When an As vacancy near the interface of Al$_2$O$_3$ on As-terminated GaAs(001) (6.5 Å into the GaAs from interface 1, the upper As-terminated (001) face of GaAs against Al2O3, at a site bonded to 4 Ga) is calculated with TASK (remark: one site in one model; a metastable level in HSE06; not converged with the cell's size; the same calculation in HSE06 missed its lab check), the transition level above valence band of GaAs (0/-1) is 0.64 eV.